We ran r²SCAN on Mo-site Rh in Mo1 N1 (Pnma) and found that its Rh Bader charge is 0.57 e, its magnetic moment on the Rh atom is 0 μB, its relaxation volume is 0.4 Å³, its d_min(Rh-N) is 2.13 Å and its d_min(Rh-Mo) is 2.70 Å.